tetragonal Zn3BeTe4 in I-42m was studied in HSE06 hybrid DFT, where its computed energy gap equals 2.73 eV.
orthorhombic HgAg2SiTe4 in Pmn21 was studied in HSE06 hybrid DFT, where its computed energy gap equals 0.79 eV.
orthorhombic SnCd4Te5 in Imm2 was studied in r2SCAN meta-GGA, where its computed energy gap equals 1.33 eV.
tetragonal Ni4Sr3BaSi4 in I4mm ((100) in-plane biaxial strain of +2.25%, no out-of-plane cell relaxation) was studied in HSEsol, where its computed energy gap equals 0.00 eV.
tetragonal La2O3 in P42/mcm was studied in MS0, where its computed energy gap equals 1.82 eV. In the lab, La2O3 (P-3m1) shows a band gap of 6.0 eV (indirect, approximate).
tetragonal Tl2Zn5S8 in I-4m2 (lattice parameters set to Zn5In2S8 values) was studied in HSE06 hybrid DFT, where its computed energy gap equals 1.77 eV.
Within BEEF-vdW, hexagonal Hf4AsC2S in P-6m2 is found to have a computed energy gap of 0.00 eV.
Within HSE06 hybrid DFT, tetragonal PdPt2Co in P4/mmm is found to have a computed energy gap of 0.00 eV.
Within r2SCAN meta-GGA, orthorhombic MgSr in Pmma is found to have a computed energy gap of 0.00 eV.
tetragonal GaMoNbSc in P4mm ((110) in-plane biaxial strain of +1%, no out-of-plane cell relaxation) was studied in HISS, where its computed energy gap equals 0.00 eV.
Within HSE06 hybrid DFT, orthorhombic Au2PdTi in Pmmn is found to have a computed energy gap of 0.00 eV.
gamma-InSe in R3m was studied in HSE06+D3(BJ), where its computed energy gap equals 1.16 eV. In the lab, it shows a band gap of 1.29 eV (γ).